DFT results

RPBE//rev-vdW-DF2 predicts that Mo(PF3)(ads) → Mo(ads) + PF3(ads) on Mo(110) (remark: no saddle, as the path falls straight to the products; the top lies below the separated reactants or products) has a maximum energy along the proposed reaction path, relative to the adsorbed reactant of 0.16 eV.
rev-vdW-DF2 gives the surface reaction cyclo[CH(SiH2)CHCHCHCH](ads) → Cp(ads) + SiH2(ads) on tetragonal MoSi2(112) with Si termination (remark: this method missed its lab check; the surface itself rearranges; no saddle, as the path falls straight to the products) a maximum energy along the proposed reaction path, relative to the adsorbed reactant of 0.99 eV.
optB88-vdW//rev-vdW-DF2 predicts that the reaction Ir(C2H4)(acac)* → Ir(C2H4)* + acac* on Ir(111) (acac: acetylacetonate) (remark: the same calculation in rev-vdW-DF2 missed its lab check; no saddle, and the path may rise further) has a maximum energy along the proposed reaction path, relative to the adsorbed reactant of 0.45 eV.